Simulation summary

| Formula | Symmetry | Case | Method | Remark | E$_{surf}$ [J/m^2] |
|---|---|---|---|---|---|
| MgCdZn$_2$Te$_4$ (11$\bar{2}$0) surface | #156 | 4.4 Å slab | DFT (LDA) | doubtful: it includes the strain energy of another functional's geometry | 0.37 |
| ScHf$_5$C$_6$ (010) surface | #12 | 4.9 Å slab | DFT (PBEsol) | - | 3.98 |
| Ge3SiC4 | Cm | (010) surface, 6.5 Å film | DFT (PBEsol) | - | 0.90 |
| LaAuO | P4/nmm | (101) surface, 14.1 Å film | DFT (r2SCAN) | - | 0.70 |